DFT results

## Sr2Pd3GeSb4 (P-4m2), 121Sb Mössbauer resonance
DFT-r2SCAN results
site-averaged isomer shift δIS (rel. to InSb): -0.12 mm/s

## MgTaPd6 intermetallic (P4/mmm)
DFT-r2SCAN results
remark: metallic, and in good metals electrons carry most of the heat
electronic thermal conductivity κe at room temperature estimated using the Wiedemann-Franz law: 53 W/(m K)
B/G: 2.31
longitudinal sound velocity: 4.87 km s⁻¹
speed of sound (transverse waves): 2.55 km s⁻¹
average sound velocity: 2.85 km s⁻¹
Debye characteristic temperature: 343 K
minimum lattice contribution to the thermal conductivity: 0.90 W/(m K)